1. bond scission of adsorbed CH₃CNCH₃ that gives CH₃NCCH₂* and H* on ruthenium (101̄1): harmonic transition-state theory on rev-vdW-DF2 (remark: this method missed its lab check on barriers) log10 of the forward rate coefficient in s⁻¹ at 200 °C 9.5, log10 of the forward rate coefficient in s⁻¹ at 300 °C 10.1, log10 of the forward rate coefficient in s⁻¹ at 400 °C 10.5, log10 of the reverse rate coefficient in s⁻¹ per surface site at 300 °C, for unit coverages of the reacting species 6.8
2. bond scission of adsorbed CH₃OH that gives CH₂OH* and H* on rhodium (211): harmonic transition-state theory on RPBE//rev-vdW-DF2 log10 of the forward rate coefficient in s⁻¹ at 200 °C 6.0, log10 of the forward rate coefficient in s⁻¹ at 300 °C 7.0, log10 of the forward rate coefficient in s⁻¹ at 400 °C 7.6, log10 of the reverse rate coefficient in s⁻¹ per surface site at 300 °C, for unit coverages of the reacting species 5.4, log10 of the reactive uptake coefficient per gas-surface collision at T = 300 °C -7.6
3. H transfer from adsorbed NH₃ to adsorbed acac, giving Hacac* + NH₂*, on Mo(321), Hacac: acetylacetone (enol), acac: acetylacetonate: harmonic transition-state theory on r²SCAN+rVV10//rev-vdW-DF2 (remark: the same calculation in rev-vdW-DF2 missed its lab check on barriers) log₁₀(k1/s⁻¹), forward step, per site with θ = 1 for each adsorbed reactant, T = 200 °C 3.6, log₁₀(k1/s⁻¹), forward step, per site with θ = 1 for each adsorbed reactant, T = 300 °C 5.0, log₁₀(k1/s⁻¹), forward step, per site with θ = 1 for each adsorbed reactant, T = 400 °C 6.0, log10 of the reverse rate coefficient in s⁻¹ per surface site at 300 °C, for unit coverages of the reacting species 4.7
4. the reaction MoCl5* + H* → MoCl4* + HCl* on Si-terminated hexagonal MoSi2(10-11): harmonic transition-state theory on r²SCAN+rVV10//rev-vdW-DF2 (remark: the same calculation in rev-vdW-DF2 missed its lab check on barriers; the surface itself rearranges; the saddle is only one stage's, and another may be higher; DFT didn't follow the whole path) log₁₀(k1/s⁻¹), forward step, per site with θ = 1 for each adsorbed reactant, T = 200 °C -2.0, log₁₀(k1/s⁻¹), forward step, per site with θ = 1 for each adsorbed reactant, T = 300 °C 0.9, log₁₀(k1/s⁻¹), forward step, per site with θ = 1 for each adsorbed reactant, T = 400 °C 2.9, log10 of the reverse rate coefficient in s⁻¹ per surface site at 300 °C, for unit coverages of the reacting species 9.2
5. CHCHCHCHCHO + O → CHCHCHCCHO + OH reaction with all species adsorbed on Ir(111): harmonic transition-state theory on r²SCAN+rVV10//rev-vdW-DF2 (remark: the same calculation in rev-vdW-DF2 missed its lab check on barriers) log₁₀(k1/s⁻¹), forward step, per site with θ = 1 for each adsorbed reactant, T = 200 °C 0.9, log₁₀(k1/s⁻¹), forward step, per site with θ = 1 for each adsorbed reactant, T = 300 °C 3.2, log₁₀(k1/s⁻¹), forward step, per site with θ = 1 for each adsorbed reactant, T = 400 °C 4.7, log10 of the reverse rate coefficient in s⁻¹ per surface site at 300 °C, for unit coverages of the reacting species 2.6
6. reaction Ni(iPr-amd)* + H* → Ni* + HiPr-amd* on Ni/Si-terminated NiSi(111), HiPr-amd: N,N'-diisopropylacetamidine, iPr-amd: N,N'-diisopropylacetamidinate: harmonic transition-state theory on RPBE//rev-vdW-DF2 (remark: no saddle was found on the path) log₁₀(k1/s⁻¹), forward step, per site with θ = 1 for each adsorbed reactant, T = 200 °C -4.5, log₁₀(k1/s⁻¹), forward step, per site with θ = 1 for each adsorbed reactant, T = 300 °C -1.2, log₁₀(k1/s⁻¹), forward step, per site with θ = 1 for each adsorbed reactant, T = 400 °C 1.2, log10 of the reverse rate coefficient in s⁻¹ per surface site at 300 °C, for unit coverages of the reacting species 7.2
7. bond scission of adsorbed HCHO that gives HCO* and H* on nickel (111): harmonic transition-state theory on rev-vdW-DF2 (remark: this method missed its lab check on barriers) log10 of the forward rate coefficient in s⁻¹ at 200 °C 11.1, log10 of the forward rate coefficient in s⁻¹ at 300 °C 11.5, log10 of the forward rate coefficient in s⁻¹ at 400 °C 11.8, log10 of the reverse rate coefficient in s⁻¹ per surface site at 300 °C, for unit coverages of the reacting species 6.8, log10 of the reactive uptake coefficient per gas-surface collision at T = 300 °C 0.0